Computed values

- AgSnSb in F-43m: GGA-PBEsol (remark: without LO-TO splitting) highest phonon wavenumber at q = 0 (without LO–TO splitting) 113 cm⁻¹
- Al6N5Sb in R3: PET-OMAD-S (machine-learned potential) (remark: without LO-TO splitting) highest phonon wavenumber at q = 0 (without LO–TO splitting) 677 cm⁻¹